Calculated properties

| formula | space group | case | method | remark | result |
|---|---|---|---|---|---|
| La₃ScO₆ | Amm2 | neutral V_La (site 2 of 2), supercell size: 30 atoms | optB86b-vdW | doubtful | net spin magnetisation per cell 2.999 μB |
| Zn₈SSe₇ | P3m1 | P_Se (site 3 of 7), 1/21 substitution | DFT (PBEsol) | - | substitutional energy 1.8 eV |
| SrCa₃SiGe | Pm | - | B3PW91 | - | calculated VBM–CBM gap 1.3 eV |
| Sc₁₀Ge₃Te₃ | P-62m | neutral Sc_Te, 32-atom supercell, referenced to the pure elements | DFT (r2SCAN) | - | ΔE_f 3.5 eV |
| Nb₃Mo₅ | Im-3m | - | LDA (VWN) | - | DOS within ~0.4 eV of E_F 0.583 states/eV per atom |
| TiAuIn₂ | P4/mmm | neutral V_Au, supercell size: 32 atoms | DFT (PBEsol) | - | DOS within ~0.4 eV of E_F 0.598 states/eV per atom |
| AlB2P2As | I-4m2 | - | PET-OMAD-S+D3(BJ) (machine-learned potential) | - | lowest q = 0 optical phonon frequency ν_opt (minus sign if imaginary) 138.6 cm^-1 |
| Hf₄ZrS₂Se₈ | P3m1 | neutral V_Se (site 6 of 8), supercell size: 45 atoms | r2SCAN+D3(BJ) | doubtful | net spin magnetisation per cell 0.043 μB; maximum spin magnetic moment on a single atom 0.025 μB |